DFT results

Task: estimate the DFT-HSE06 result for indium interstitial near the heterointerface of an amorphous Al<sub>2</sub>O<sub>3</sub> film on amorphous InGa<sub>3</sub>Zn<sub>2</sub>O<sub>8</sub> (2.8 Å into the amorphous InGa3Zn2O8 from interface 1, bonded to 6 O at charge +3, bonded to 1 Ga + 3 O at charge +1) (remark: one site in one model; a metastable level; the glass itself may hold the carrier; this method missed its lab check).
Answer: transition level above valence band of amorphous InGa3Zn2O8 (+2/+1) 2.53 eV, transition level below conduction band of amorphous InGa3Zn2O8 (+2/+1) 0.33 eV, transition level above valence band of amorphous Al2O3 (+2/+1) 2.29 eV and transition level below conduction band of amorphous Al2O3 (+2/+1) 3.15 eV